First-principles data

According to DFT-PBEsol, tetragonal Ni4Re [I4/m] has an E_f of -0.1 eV per atom. According to PET-OMAD-S+D3(BJ) (machine-learned potential), cubic Mg2SSe [F-43m] has an E_f of -1.3 eV per atom. According to DFT (LDA), cubic GaW4Te8 [F-43m] (remark: doubtful: it includes the strain energy of another functional's geometry) has an E_f of -0.1 eV per atom. According to DFT-PBE, hexagonal Zn2AgAuNa2 [P-6m2] has an E_f of -0.1 eV per atom.